{"formula": "Ag3InGeO5", "sg": "P-1", "xc": "DFT (r2SCAN)", "volume [Å³/atom]": 13.4}
{"formula": "Ir4B", "sg": "P21/m", "xc": "DFT (r2SCAN)", "volume [Å³/atom]": 13.1}